DFT results

At the r2SCAN meta-GGA level, the (10-10) surface plane of Sc-Ir-Ga-Al compound Sc3IrGa2Al3 in P-62m (17.2 Å film) shows an E_surf of 1.76 J/m2. At the optB88-vdW level, the (100) surface plane of Ba-Au compound BaAu in Pnma (12.4 Å film) shows a vacuum work function of 2.25 eV. According to SevenNet-0+D3(BJ) (machine-learned potential), Ba substituting for La (site 3 of 4) in LaP2 in Cc (1 in 8) has a ΔE_sub of 1.48 eV. At the r2SCAN+D3(BJ)+SOC level, Ag_Zn (site 2 of 2) in β-zinc diphosphide in P2_1/c (1 in 16) (remark: doubtful) shows a ΔE_sub of 1.35 eV. At the HSE06 hybrid DFT level, O_i^0 in CdS (cadmium sulfide) in R3m (40-atom cell) shows a theoretical largest spacing between adjacent energy levels near the Fermi level of 1.626 eV and a theoretical energy gap between occupied and unoccupied states of 1.626 eV. Measurements on undoped CdS (wurtzite, P63mc) find a band gap of 2.42 eV (at Γ). According to MACE-MPA-0 (machine-learned potential), Ni_Pt^0 in Hf-Pt-Ni-Al compound Hf3Pt2NiAl3 in P31m (27-atom cell, from the pure elements) has an energy of formation of 1.26 eV. According to DFT (PBEsol), Mg4ZnCd5Se8Te2 in Cm has a ΔH_f of -0.73 eV atom⁻¹. According to r2SCAN meta-GGA, lead cadmium tin selenide (PbCdSnSe3) in C2 has an E_onset (α = 10 μm⁻¹) of 1.409 eV, a reflectivity R(λ = 589 nm) of 51.68 %, a real part of the complex refractive index at 589 nm of 5.101, a k at 589 nm of 2.236, a real part of the complex refractive index at 193 nm of 1.194 and a k at 193 nm of 1.650. According to DFT (PBEsol), the (010) surface plane of Ga2BP3 in Cm (10.9 Å film) has an E_surf of 0.94 J/m2. At the r2SCAN+D3(BJ) level, a freestanding sheet of Hf4VS8Se2 in Cm (1 layer) shows a theoretical energy gap of 0.25 eV. At the DFT (PBEsol) level, scandium gallium fluoride (ScGa2F9) in P-3m1 shows an average ε_∞ of 2.191, a static refractive index n(0) averaged over directions of 1.480 and a refractive index difference n_e − n_o of 0.002. According to r2SCAN meta-GGA, the (10-10) surface of IrRh2CoAl4 in R-3m (4.8 Å film) has a magnetic moment per atom of 0.18 μB per atom. According to DFT-LDA, Ti2Sn2SSe7 in Cm has a theoretical energy gap of 0.00 eV. According to HSE06 hybrid DFT, K4ZnSb2 in R-3m has a theoretical direct band gap of 1.512 eV. At the DFT-LDA level, the (110) surface plane of Sc-Pd-Zn compound Sc3Pd2Zn in P4/mmm (7.0 Å film) (remark: doubtful) shows a mean density of states in a window of roughly ±0.2 eV centred on E_F of 0.769 states/eV per atom. At the r2SCAN meta-GGA level, Zn substituting for Al in BaAl2O4 in P6322 (1 in 12) shows a net magnetic moment of the simulation cell (spin only) of 1 μ_B and a maximum local spin moment of 0.157 μ_B.